Computed values

Within DFT-LDA, TiMo in Cmmm (+1% uniaxial strain along [010]) is found to have a density of states within about 0.2 eV of the Fermi level of 1.066 states/eV per atom, a mean Fermi velocity of 4.909 10⁵ m/s, an energy relative to the unstrained cell of 0.135 meV/atom and a uniaxial stress, positive in tension of 1.604 GPa.
Within DFT-LDA, A15 IrMo₃ ((110) in-plane biaxial strain of +1.5%) is found to have a density of states within about 0.2 eV of the Fermi level of 1.252 states/eV per atom.
trigonal PdTe₂ (palladium ditelluride) in P3̄m1, No. 164 (at p = 2 GPa) was studied in LAK, where its density of states within about 0.2 eV of the Fermi level equals 0.481 states/eV per atom and its mean Fermi velocity equals 6.590 10⁵ m/s.
hcp lutetium (uniaxial [0001] strain of -0.75%) was studied in GGA-PBEsol, where its density of states within about 0.2 eV of the Fermi level equals 1.702 states/eV per atom and its mean Fermi velocity equals 3.019 10⁵ m/s.
Within r²SCAN, Ti5Nb in Pmm2 is found to have a density of states within about 0.2 eV of the Fermi level of 1.097 states/eV per atom.
Hf5Nb3 in Pm (at 15 GPa) was studied in DFT-LDA, where its density of states within about 0.2 eV of the Fermi level equals 1.057 states/eV per atom.
A sheet of SrHfSe6 was studied in GGA-PBEsol, where its density of states within about 0.2 eV of the Fermi level equals 0.323 states/eV per atom.
Within GFN1-xTB (tight binding), monoclinic TiWS₂Se₂ in Cm, No. 8 is found to have a density of states within about 0.2 eV of the Fermi level of 0.449 states/eV per atom.
trigonal Sn₃Ge₂C in P3m1, No. 156 ((0001) in-plane biaxial strain of -2.4%) was studied in rev-vdW-DF2, where its density of states within about 0.2 eV of the Fermi level equals 0.293 states/eV per atom, its energy relative to the unstrained cell equals 12.40 meV/atom and its mean in-plane stress, positive in tension equals -3.481 GPa.
Within GGA-PBE, hexagonal CoTi in P6̄m2, No. 187 is found to have a density of states within about 0.2 eV of the Fermi level of 1.390 states/eV per atom and a mean Fermi velocity of 2.189 10⁵ m/s.
tetragonal FeSbAsS in P4/nmm, No. 129 was studied in r²SCAN, where its density of states within about 0.2 eV of the Fermi level equals 0.403 states/eV per atom, its spin polarisation near the Fermi level equals -2.22 % and its largest spin moment on one atom equals 2.585 μB.
cubic WS₃ (tungsten trisulfide) in Pm3̄m, No. 221 was studied in GFN1-xTB (tight binding), where its density of states within about 0.2 eV of the Fermi level equals 0.406 states/eV per atom, its mean Fermi velocity equals 2.751 10⁵ m/s and its energy relative to the P4/nmm structure equals 23.10 meV/atom.
tetragonal Al₂NiCo in P4/mmm, No. 123 ((001) in-plane biaxial strain of +3%) was studied in r2SCAN+rVV10, where its density of states within about 0.2 eV of the Fermi level equals 0.349 states/eV per atom, its mean Fermi velocity equals 6.457 10⁵ m/s, its spin polarisation near the Fermi level equals 26.30 % and its largest spin moment on one atom equals 0.763 μB.
orthorhombic ZnIn₂Pd in Pmm2, No. 25 was studied in r²SCAN, where its density of states within about 0.2 eV of the Fermi level equals 0.277 states/eV per atom and its mean Fermi velocity equals 9.132 10⁵ m/s.
rhombohedral W₂Ta₃C₅ in R3̄m, No. 166 (at p = 2 GPa) was studied in GGA-PBEsol (remark: doubtful), where its density of states within about 0.2 eV of the Fermi level equals 0.324 states/eV per atom.
Within GGA-PBE, monoclinic NiPdGe₂ in P2₁/m, No. 11 (cell parameters taken from PdNiSi₂) is found to have a density of states within about 0.2 eV of the Fermi level of 0.312 states/eV per atom.
Within r²SCAN, CdHgTe2 in P4/mmm (+1.5% uniaxial strain along [001]) is found to have a density of states within about 0.2 eV of the Fermi level of 0.423 states/eV per atom.
cubic tantalum carbide ((110)-plane biaxial strain: +2.25%, cell clamped out of plane) was studied in GGA-PBEsol, where its density of states within about 0.2 eV of the Fermi level equals 0.326 states/eV per atom, its mean Fermi velocity equals 9.226 10⁵ m/s and its mean in-plane stress, positive in tension equals 16.48 GPa.
hexagonal MoScAs₂ in P6̄m2, No. 187 (at p = 7.5 GPa) was studied in LAK, where its density of states within about 0.2 eV of the Fermi level equals 0.634 states/eV per atom.
cubic RuMo in Pm3̄m, No. 221 was studied in GGA-PBEsol, where its density of states within about 0.2 eV of the Fermi level equals 2.265 states/eV per atom, its mean Fermi velocity equals 3.170 10⁵ m/s and its largest spin moment on one atom equals 0.002 μB.
hexagonal TaN (tantalum nitride) in P6₃/mmc, No. 194 was studied in GGA-PBE, where its density of states within about 0.2 eV of the Fermi level equals 0.268 states/eV per atom, its mean Fermi velocity equals 4.738 10⁵ m/s and its energy relative to the P-62m structure equals 245.6 meV/atom.
Within GGA-PBEsol, monoclinic Pd₃CoGe₂Si₂ in Pm, No. 6 (at p = 3 GPa) is found to have a density of states within about 0.2 eV of the Fermi level of 0.288 states/eV per atom.
Within r²SCAN, a 2D form of TaTeSe (cell parameters taken from MoTeSe) is found to have a density of states within about 0.2 eV of the Fermi level of 0.912 states/eV per atom.
rhombohedral CoAl (cobalt aluminide) in R3̄m, No. 166 ((0001) in-plane biaxial strain of -1%) was studied in LDA (VWN), where its density of states within about 0.2 eV of the Fermi level equals 1.007 states/eV per atom, its mean Fermi velocity equals 3.355 10⁵ m/s and its largest spin moment on one atom equals 0.000 μB.